orthorhombic TaW₂Si₆ (Fmmm, #69), neutral silicon antisite on the tungsten site, 27-atom cell / PBE / electronic density of states near the Fermi level (within about 0.4 eV): 0.267 states/eV per atom
orthorhombic NiCuZn₂ (Pmmm, #47), cobalt-for-copper substitution, under -2.4% of biaxial strain in the (010) plane ({001} on the underlying tetragonal axes), 12.5% Co / r2SCAN (remark: doubtful: the average over energy may be far from the value at the Fermi level itself, and can even change the other way) / electronic density of states near the Fermi level (within about 0.4 eV): 0.377 states/eV per atom